Calculated properties

[PBEsol] K₂Pb₇ (P-3m1): average DOS within approximately ±0.4 eV of the Fermi level = 0.529 states/eV per atom
[GFN1-xTB (tight binding)] CGeSi₂ (P3m1): average DOS within approximately ±0.4 eV of the Fermi level = 0.082 states/eV per atom
[PBEsol] Cu₂Mg (R-3m), under -1.5% of biaxial strain in the (111) plane: average DOS within approximately ±0.4 eV of the Fermi level = 0.374 states/eV per atom
[optB88-vdW] PbSnSe2Te (R3m), I substituting for Te, 1 in 7: average DOS within approximately ±0.4 eV of the Fermi level = 0.492 states/eV per atom
[GFN1-xTB (tight binding)] NbW2S3Se3, neutral Se vacancy (next to 3 W) in a sheet, 27-atom cell: average DOS within approximately ±0.4 eV of the Fermi level = 0.419 states/eV per atom
[WC] MoTi (Pm-3m): average DOS within approximately ±0.4 eV of the Fermi level = 1.433 states/eV per atom
[r²SCAN] CaAgGe (P-62m), In substituting for Ag, 11.1% In: average DOS within approximately ±0.4 eV of the Fermi level = 0.459 states/eV per atom
[PBE+D3(BJ)] NbS₄Se₂W₂ (Cm), substitutional aluminum impurity at the tungsten site (next to 3 S and 3 Se), 16.7% Al (remark: doubtful: the average over energy may be far from the value at the Fermi level itself, and can even change the other way): average DOS within approximately ±0.4 eV of the Fermi level = 0.331 states/eV per atom
[SCAN] CHf₂Si (Imm2), substitutional tin impurity at the silicon site, 12.5% Sn: average DOS within approximately ±0.4 eV of the Fermi level = 0.583 states/eV per atom
[PBE] MoSi₈W₃ (Immm): average DOS within approximately ±0.4 eV of the Fermi level = 0.131 states/eV per atom
[LDA] NbS₃SeW, neutral vacancy on the niobium sublattice in a sheet, 36-atom cell (remark: doubtful): average DOS within approximately ±0.4 eV of the Fermi level = 0.501 states/eV per atom
[PBEsol] PtCuAl4 (I422): average DOS within approximately ±0.4 eV of the Fermi level = 0.365 states/eV per atom
[PBEsol] C₆Ge₂Si₇Sn (Pm): average DOS within approximately ±0.4 eV of the Fermi level = 0.121 states/eV per atom
[r²SCAN] Ge₃Ni₃TaTi₂ (Amm2): average DOS within approximately ±0.4 eV of the Fermi level = 0.579 states/eV per atom
[r2SCAN+rVV10] Hf3ZnN (Cmcm), O substituting for N, 1 in 6: average DOS within approximately ±0.4 eV of the Fermi level = 0.537 states/eV per atom
[LDA] InAlPSb (P3m1), Cd substituting for In, 1 in 9: average DOS within approximately ±0.4 eV of the Fermi level = 0.132 states/eV per atom
[r²SCAN] AlB2-type YB2 (P6/mmm), Sc substituting for Y, 1 in 8: average DOS within approximately ±0.4 eV of the Fermi level = 0.290 states/eV per atom
[PBEsol] MnB2 (P6/mmm), neutral O interstitial, 24-atom cell: average DOS within approximately ±0.4 eV of the Fermi level = 0.392 states/eV per atom, spin polarisation in the vicinity of the Fermi level = 2.13 %, M_tot per cell = 0.948 μB
[LAK] CNb₂Sn MAX phase: average DOS within approximately ±0.4 eV of the Fermi level = 0.450 states/eV per atom
[PBE] As₃In₆PSb₂ (P3m1), neutral antisite arsenic on the indium sublattice (site 1 of 6), 36-atom cell: average DOS within approximately ±0.4 eV of the Fermi level = 0.486 states/eV per atom
[r²SCAN] Co₈MoNb₃ (P-4m2): average DOS within approximately ±0.4 eV of the Fermi level = 1.017 states/eV per atom, spin polarisation in the vicinity of the Fermi level = -10.53 %, maximum spin magnetic moment on a single atom = 1.694 μB
[optB88-vdW] CuSe₂Zn (R3m), substitutional phosphorus impurity at the selenium site (next to 3 Cu and 1 Zn), 7.14% P: average DOS within approximately ±0.4 eV of the Fermi level = 0.522 states/eV per atom
[LDA] C₂HgTl₂ (P-3m1), substitutional gold impurity at the mercury site, 14.3% Au: average DOS within approximately ±0.4 eV of the Fermi level = 0.473 states/eV per atom
[PBE] B₂CLuNi₂ (I4/mmm) (remark: doubtful): average DOS within approximately ±0.4 eV of the Fermi level = 0.406 states/eV per atom